{"compound": "an adatom of H on free-standing monolayer BiOCl", "method": "HSE06", "remark": "the same atoms are lower as another defect; such values missed their lab check", "(0/-) level relative to the valence band maximum [eV]": 1.83, "(0/-) level's depth below the conduction band minimum [eV]": 1.94, "position of the 0/-1 defect transition level relative to E_vac [eV]": -6.35}
{"compound": "one W interstitial in carbon-doped oxide (SiCOH) with one in four bridges being CH2", "system": "averaged over the lowest-energy site in each cell", "method": "DD-PBE0 on r2SCAN geometries", "remark": "not checked against measurements; the glass is a bond-switching model; this method may prefer other sites", "(3+/2+) level relative to the valence band maximum [eV]": 1.42, "(2+/+) level relative to the valence band maximum [eV]": 2.97, "(+/0) level relative to the valence band maximum [eV]": 4.01}
{"compound": "monoclinic ZrO2", "space_group": "P2_1/c, #14", "system": "Pt_Zr defect, net spin moment: 1 μB for charge +1, 0 μB for charge 0", "method": "r2SCAN", "remark": "this method missed its lab check", "(+/0) level relative to the valence band maximum [eV]": 0.38, "(+/0) level's depth below the conduction band minimum [eV]": 3.77}
{"compound": "inverse spinel SnZn2O4", "space_group": "P4_122, #91", "system": "C_i defect", "method": "r2SCAN with HSE06 band edges", "remark": "a lower state may be missing; a charge may not be stable; the host's gap may be too narrow", "(2+/+) level relative to the valence band maximum [eV]": 2.81, "(2+/+) level's depth below the conduction band minimum [eV]": 0.46, "(+/0) level relative to the valence band maximum [eV]": 2.92, "(+/0) level's depth below the conduction band minimum [eV]": 0.35}
{"compound": "alpha-Al2O3", "system": "C_O defect, net magnetization 0 μB (q = +6), 1 μB (q = +5), metastable geometry for q = +6", "method": "HSE06", "remark": "it has rearranged away from the named sites; one charge is never the lowest (negative U); the same atoms are lower as another defect; an unsure charge correction", "(6+/5+) level relative to the valence band maximum [eV]": 1.05, "(6+/5+) level's depth below the conduction band minimum [eV]": 7.07}
{"compound": "ordered AlSb0.5As0.5", "space_group": "P-4m2, #115", "system": "B_Sb defect, ordered phase of the alloy", "method": "G0W0@r2SCAN + r2SCAN+rVV10 relaxation energies", "remark": "not converged with the cell's size; spin-orbit coupling matters here, and is left out; not checked against measurements", "(-/2-) level relative to the valence band maximum [eV]": 0.67}
{"compound": "wurtzite ZnO", "system": "Au_Zn defect, ground-state structure at each charge state q", "experimental value": "ZnO (P63mc): defect level above the valence band 450 meV (for Au, acceptor, approximate)", "method": "HSE06", "remark": "not checked against measurements", "(0/-) level relative to the valence band maximum [eV]": 1.54, "shift per unit pressure of the (0/-1) defect level measured from the valence band edge, ET − EV [meV/GPa]": 13, "d(EC − ET)/dp, 0/-1 level [meV/GPa]": 4}
{"compound": "CaF2", "space_group": "Fm-3m", "system": "vacancy of Ca, net spin 0 μB at charge 0 and 1 μB at charge -1", "method": "r2SCAN", "remark": "this method missed its lab check", "(0/-) level relative to the valence band maximum [eV]": 0.53, "(0/-) level's depth below the conduction band minimum [eV]": 7.50}
{"compound": "ordered Hf0.5Zr0.5O2", "space_group": "Pc, #7", "system": "N_O defect, O position, neighbour shell 2 Hf + 2 Zr averaging 2.19 Å, spin moment 1 μB at q = +4, 0 μB at q = +3", "method": "HISS", "remark": "it has rearranged away from the named sites; one charge is never the lowest (negative U); this method missed its lab check", "(4+/3+) level relative to the valence band maximum [eV]": 1.65, "(4+/3+) level's depth below the conduction band minimum [eV]": 4.85}
{"compound": "tellurobismuthite (Bi2Te3)", "system": "Si_i defect", "method": "G0W0@r2SCAN + r2SCAN+rVV10 relaxation energies", "remark": "a lower state may be missing; spin-orbit coupling matters here, and is left out; not converged with the cell's size; not checked against measurements", "(4+/2+) level relative to the valence band maximum [eV]": 0.26}
{"compound": "Al adatom defect on a suspended 1T-SnS2 monolayer", "method": "HSE06", "remark": "depends on the cell's size; the adatom has sunk in, nearly as a split interstitial; the same atoms are lower as another defect; a charge is only barely stable; such values missed their lab check", "(0/-) level relative to the valence band maximum [eV]": 2.46, "(0/-) level's depth below the conduction band minimum [eV]": 0.06, "position of the 0/-1 defect transition level relative to E_vac [eV]": -4.98}
{"compound": "β-Ga2O3", "space_group": "C2/m, #12", "system": "(N_O + V_Ga) complex, mean bond lengths 1.84 Å to the 4 O neighbours of the Ga site and 1.87 Å to the 3 Ga neighbours of the O site, net magnetization 2 μB at charge 0 and 1 μB at charge -1", "method": "HISS", "remark": "one charge is never the lowest (negative U); this method missed its lab check", "(0/-) level relative to the valence band maximum [eV]": 3.63, "(0/-) level's depth below the conduction band minimum [eV]": 1.76}
{"compound": "Cr_Mo–H_ad complex in free-standing monolayer 2H-MoSe2", "method": "HSE06", "remark": "the defect holds the carrier little better than the perfect sheet does; the same atoms are lower as another defect; such values missed their lab check", "(-/2-) level relative to the valence band maximum [eV]": 2.22, "(-/2-) level's depth below the conduction band minimum [eV]": -0.24, "position of the -1/-2 defect transition level relative to E_vac [eV]": -3.51}
{"compound": "ZrSiO4", "space_group": "I41/amd", "system": "Au on Zr's site", "method": "G0W0@r2SCAN + r2SCAN relaxation energies", "remark": "spin-orbit coupling matters here, and is left out; less sure for a partly filled d or f shell; the host's gap may be too narrow; not converged with the cell's size; not checked against measurements", "(+/0) level relative to the valence band maximum [eV]": 0.90, "(-/2-) level relative to the valence band maximum [eV]": 2.85, "(2-/3-) level relative to the valence band maximum [eV]": 5.26}
{"compound": "beta-Si3N4", "system": "C_Si defect, net spin moment: 1 μB for charge -3, 0 μB for charge -4", "method": "r2SCAN", "remark": "one charge is never the lowest (negative U); it has rearranged away from the named sites; the same atoms are lower as another defect; an unsure charge correction; this method missed its lab check", "(3-/4-) level relative to the valence band maximum [eV]": 4.75, "(3-/4-) level's depth below the conduction band minimum [eV]": 0.24}
{"compound": "Dy2O3", "space_group": "Ia-3", "system": "Ca on Dy's site, on the 8a site with 6 O neighbours at a mean 2.28 Å", "method": "HSE06", "remark": "the host's gap may be too narrow; not checked against measurements; 4f levels left out", "(+/-) level relative to the valence band maximum [eV]": 0.76, "(+/-) level's depth below the conduction band minimum [eV]": 4.70}
{"compound": "C", "space_group": "Fd-3m", "system": "B on C's site next to a vacancy of C, net spin 1 μB at charge 0 and 2 μB at charge -1", "method": "HSE06", "(0/-) level relative to the valence band maximum [eV]": 1.84, "(0/-) level's depth below the conduction band minimum [eV]": 3.45}
{"compound": "ordered Ga0.25Al0.75P", "space_group": "P-43m, #215", "system": "C_Al defect, ordered phase of the alloy", "method": "HSE06", "remark": "a charge may not be stable; this method missed its lab check", "(+/0) level relative to the valence band maximum [eV]": 1.76, "(+/0) level's depth below the conduction band minimum [eV]": 0.55, "(0/-) level relative to the valence band maximum [eV]": 1.80, "(0/-) level's depth below the conduction band minimum [eV]": 0.51}
{"compound": "Ga3AlP4", "space_group": "P-43m", "system": "Mo on Ga's site, an ordered alloy", "method": "G0W0@r2SCAN + r2SCAN relaxation energies", "remark": "less sure for a partly filled d or f shell; not converged with the cell's size; not checked against measurements", "(0/-) level relative to the valence band maximum [eV]": 1.87}
{"compound": "diamond cubic Si", "system": "(Al_Si + Zn_Si) complex, ground-state structure at each charge state q", "method": "DD-r2SCAN", "(0/-) level relative to the valence band maximum [eV]": 0.20, "shift per unit pressure of the (0/-1) defect level measured from the valence band edge, ET − EV [meV/GPa]": -4, "d(EC − ET)/dp, 0/-1 level [meV/GPa]": -13}
{"compound": "4H-SiC", "system": "(N_C + V_C) complex, h and k C sites, moment 0 μB for q = +1 and 1 μB for q = 0, metastable structure for q = 0", "method": "HISS", "remark": "this method missed its lab check", "(+/0) level relative to the valence band maximum [eV]": 2.59, "(+/0) level's depth below the conduction band minimum [eV]": 1.09}
{"compound": "ordered Sc0.125Al0.875N", "space_group": "Cm, #8", "system": "Li_Sc defect, ordered phase of the alloy", "method": "r2SCAN with HSE06 band edges", "remark": "the carriers may be the host's own; a charge may not be stable; the host's gap may be too narrow", "(3+/0) level relative to the valence band maximum [eV]": 0.32, "(3+/0) level's depth below the conduction band minimum [eV]": 5.03}
{"compound": "monoclinic HfO2", "space_group": "P2_1/c, #14", "system": "(Si_Hf + V_O) complex, O site surrounded by 3 Hf atoms averaging 2.08 Å away, m_tot(q = -2) = 0 μB, m_tot(q = -3) = 1 μB, q = -2 not in its ground-state configuration", "method": "DD-r2SCAN", "remark": "it has rearranged away from the named sites; one charge is never the lowest (negative U)", "(2-/3-) level relative to the valence band maximum [eV]": 5.37, "(2-/3-) level's depth below the conduction band minimum [eV]": 1.21}
{"compound": "extra Ge atom in amorphous SiOₓ with x = 1.5", "system": "averaged over the lowest-energy site in each cell", "method": "r2SCAN", "remark": "not checked against measurements; the glass is a bond-switching model; charge or spin leaves the guest in some cells; inside a band", "(2+/+) level relative to the valence band maximum [eV]": -0.42}